Computed values

Ge1 N1 Sc3 (P4/mbm, No. 127)
functional: r²SCAN-L
remark: doubtful: it includes the strain energy of another functional's geometry
E_f: -1.23 eV atom⁻¹

Mn3 Rh1 Te8 (R-3m, No. 166), freestanding sheet, 1 layer thick
functional: r²SCAN+rVV10
E_f: -0.31 eV atom⁻¹

Zr8Ni2AlGa (P422)
functional: PBEsol
E_f: -0.36 eV atom⁻¹

Co1 Ga1 Os3 (Cm, No. 8)
functional: r2SCAN
E_f: 0.21 eV atom⁻¹

N6 Sc1 Y5 (C2/m, No. 12)
functional: r2SCAN
E_f: -1.98 eV atom⁻¹

Bi2 S2 Sb2 Se3 Te1 (Cm, No. 8)
functional: rev-vdW-DF2
E_f: -0.30 eV atom⁻¹

Pt1 Zn8 (I4/mmm, No. 139)
functional: LDA
remark: doubtful: it includes the strain energy of another functional's geometry
E_f: -0.13 eV atom⁻¹

W2Se3Te (P2/m)
functional: HSE06+D3(BJ)
remark: doubtful: it includes the strain energy of another functional's geometry
E_f: -0.47 eV atom⁻¹

wurtzite InAs (P63mc)
functional: PET-OMat-S (machine-learned potential)
E_f: -0.23 eV atom⁻¹
measured: InAs (F-43m): formation enthalpy = -58.6 kJ/mol (298 K)

Ge3 Te4 (C2/m, No. 12)
functional: LDA
remark: doubtful: it includes the strain energy of another functional's geometry
E_f: -0.02 eV atom⁻¹

Ge1 Mn1 Te3 (R-3, No. 148)
functional: LDA
remark: doubtful: it includes the strain energy of another functional's geometry
E_f: 0.07 eV atom⁻¹

Mo3 Si3 Ti2 (Ibam, No. 72)
functional: MACE-MPA-0 (machine-learned potential)
E_f: -0.64 eV atom⁻¹

Ti3VC2Sb2 (P3m1)
functional: HSE06
remark: doubtful: it includes the strain energy of another functional's geometry
E_f: -0.71 eV atom⁻¹

Hf4C3 (R-3m)
functional: rVV10
remark: doubtful: it includes the strain energy of another functional's geometry
E_f: -0.83 eV atom⁻¹

Pd3 Rh1 Sc4 (P4/mmm, No. 123)
functional: PET-MAD-S 1.6 (machine-learned potential)
E_f: -0.98 eV atom⁻¹

Au1 Pd2 Sn4 (C2/m, No. 12)
functional: r2SCAN
E_f: -0.29 eV atom⁻¹

FeCo2Ni (R3m)
functional: PBEsol
E_f: 0.02 eV atom⁻¹

Nb1 Te8 Zr3 (R-3m, No. 166), freestanding sheet, 1 layer thick
functional: r2SCAN
remark: doubtful: it includes the strain energy of another functional's geometry
E_f: -0.88 eV atom⁻¹

Nb4 Pt3 Rh1 (P4/mmm, No. 123)
functional: rev-vdW-DF2
remark: doubtful: it includes the strain energy of another functional's geometry
E_f: -0.63 eV atom⁻¹

Sr3Ca2Al5Sn (P-6m2)
functional: HSE06
remark: doubtful: it includes the strain energy of another functional's geometry
E_f: -0.37 eV atom⁻¹

Ba1 Mg3 O6 Sr2 (C2, No. 5)
functional: PBEsol
E_f: -2.65 eV atom⁻¹

Co3 Ir3 Mn3 Pb1 Si2 (Imm2, No. 44)
functional: MACE-MPA-0 (machine-learned potential)
E_f: -0.20 eV atom⁻¹

Al1 Ni1 Th1 (P-62m, No. 189)
functional: rVV10
remark: doubtful: it includes the strain energy of another functional's geometry
E_f: -0.60 eV atom⁻¹

Ni1 Rh1 Ta1 Zn1 (I-4m2, No. 119)
functional: PET-OMat-S (machine-learned potential)
E_f: -0.39 eV atom⁻¹